{"compound": "tetragonal rutile tin(IV) oxide", "system": "Cd dopant on a Sn site, overall spin moment 1 μB when the defect charge is -1, 0 μB when it is -2", "method": "HSE06 + one-dimensional multiphonon theory", "remark": "from an extrapolated curve; other routes probably dominate; depends on where the coupling is taken; such values missed their lab check badly, and real capture can be far faster", "direct multiphonon hole capture cross-section at 300 K, charge state -2 [cm²]": 4.6e-21, "direct multiphonon hole capture cross-section at 150 K, charge state -2 [cm²]": 5.3e-21, "direct multiphonon hole capture cross-section at 450 K, charge state -2 [cm²]": 6.1e-21, "hole capture coefficient C_p at 300 K by direct multiphonon capture, initial charge state -2 [cm³/s]": 4.6e-14, "E_a of the hole-capture cross-section σ_p(T) around 300 K (initial charge state q = -2) [eV]": 0.01}
{"compound": "rock salt AlN with Mg on 6.25% of the cation sites and Mo on 2.08% of the cation sites", "system": "stress-free, one quasi-random Al44Mg3MoN48 cell", "method": "HSE06 on r2SCAN+rVV10 geometries", "remark": "this method missed its lab check", "theoretical E_gap (counting any defect levels) [eV]": 1.68}
{"compound": "O-vacancy defect with H and F added, near the a-HfO2/a-InGaZnO4 heterointerface", "system": "depth in a-HfO2 = 5.7 Å, relative to interface 1", "method": "TASK", "remark": "one site in one model; shallow levels aren't counted", "q for E_VBM ≤ E_F ≤ E_CBM in a-InGaZnO4 [e]": 2}
{"compound": "amorphous In-Ga-O with In:Ga = 3:1", "system": "Ga atom (bonded to 5 O; 2.67 Å from the defect) at interstitial H (charge -1; as a hydroxyl; nearest metals In at 2.5 Å, Ga at 2.7 Å, In at 2.8 Å, In at 2.8 Å and In at 3.1 Å)", "method": "LAK on r2SCAN geometries", "remark": "such values missed their lab check; a learned potential made the glass; metals trap two of the electrons, and in HSE06 such forms are almost never as stable as charge +1", "⁷¹Ga C_Q [MHz]": 22.9}